Computed values

Formula, System, Theory, Remark, Result
amorphous InGaZnO4 of low density (4.75 g/cm³), "O atom (bonded to 2 In and 1 Ga; 3.64 Å from the defect) at an O vacancy holding two H (charge +2; as one H on metal and a hydroxyl; the missing O was bonded to 1 Ga and 2 Zn; nearest metals Ga at 1.8 Å, Zn at 2.5 Å, Zn at 2.8 Å, In at 3.1 Å and Ga at 3.7 Å)", r2SCAN, "such values missed their lab check; a learned potential made the glass; the sign means little, as η is near 1", NQCC C_Q for ¹⁷O -3.56 MHz; electric field gradient asymmetry parameter 0.92
"CH3N(CH3)CH2CH adsorbed on the NiSi (010) facet terminated by nickel and silicon (b axis shortest, c axis longest)", -, optB88-vdW//rev-vdW-DF2, the same calculation in rev-vdW-DF2 missed its lab check, "formation energy E_f with respect to gaseous CH4, NH3 and H2 2.39 eV"
pristine Mo(110), "S atom (in C4H9S; bonded to C, and to 3 Mo of the surface) of reacted BuSH (split into C4H9S (on Mo) and H (on Mo)), surface coverage 0.89 nm⁻²", r²SCAN on r²SCAN+rVV10 geometries, other products may be lower, "ground-state Bader charge of S -0.68 e; Bader atomic charge q(S) in the core-hole final state, hole charge counted -0.56 e; adsorbate Bader electron gain in the core-hole state (overstates charge transfer) 0.76"
gas-phase reaction TaCl4(iPr-amd) → TaCl4 + iPr-amd, "iPr-amd: N,N'-diisopropylacetamidinato", a collision-limit estimate on ωB97M(2)//PBE0-D3(BJ), not checked against measurements, upper bound on log10(k∞/s⁻¹) at 200 °C -23.7; upper bound on log10(k∞/s⁻¹) at 300 °C -15.9; upper bound on log10(k∞/s⁻¹) at 400 °C -10.4